First-principles data

Compound  Space group  Theory  Result
AlAg6Mg8  R-3  r2SCAN  mean Bader basin volume (Mg) 8.0 Å³; mean Bader basin volume (Ag) 37.6 Å³; mean Bader basin volume (Al) 14.8 Å³
TiTaFe2  P4/mmm  r2SCAN  mean Bader basin volume (Ti) 9.8 Å³; mean Bader basin volume (Ta) 14.9 Å³; mean Bader basin volume (Fe) 15.2 Å³
Zr4CoCuP2  Pm  r2SCAN  mean Bader basin volume (Zr) 14.8 Å³; mean Bader basin volume (Co) 17.8 Å³; mean Bader basin volume (Cu) 17.7 Å³; mean Bader basin volume (P) 20.3 Å³
InPt9Mn2  P4/mmm  r2SCAN  mean Bader basin volume (Mn) 9.6 Å³; mean Bader basin volume (Pt) 16.9 Å³; mean Bader basin volume (In) 12.7 Å³